DFT results

Task: estimate the DFT-r2SCAN result for the (110) surface of AgBi11Ta4O28 (silver bismuth tantalum oxide) [P1, No. 1].
Answer: surface energy 0.58 J/m2

Q: What does DFT-r2SCAN give for the (100) surface of Nb2MoO8 [P1]?
A: The surface energy is 0.72 J/m2.

Task: estimate the DFT-r2SCAN result for the (010) surface of TaPd4PtAu4 [Cmmm].
Answer: surface energy 0.87 J/m2

Task: estimate the DFT-r2SCAN result for the (10-12) surface of CaBe3O4 [P-62c] (remark: perhaps lowered by a distortion).
Answer: surface energy 1.04 J/m2